α-quartz SiO2(10-10) with 7.6 vicinal silanols per nm², Zr atom (bonded to 4 Cl, and to O of the surface) of intact adsorbed ZrCl4, coverage 0.76 per nm²
functional: PBEsol ΔSCF on r2SCAN+rVV10 geometries
remark: not checked against measurements; less sure for a transition metal in a compound
ΔBE(Zr 3d5/2) vs. gas-phase ZrCl4 (reference Zr bonded to 4 Cl): -0.96 eV

hafnia in Pca21, No. 29, complex of a C atom occupying an O lattice site and a Zr atom occupying a Hf lattice site (C_O–Zr_Hf), net charge -1, electron spin 1/2, host O site with 4 bonds to Hf averaging 2.18 Å, symmetry close to C1
functional: HSE06
remark: this charge is never the stable one; the electron may be partly the host's own
sum of C atomic spin populations: 0.67 electrons
sum of Hf atomic spin populations: 0.07 electrons
sum of O atomic spin populations: 0.20 electrons
sum of Zr atomic spin populations: 0.07 electrons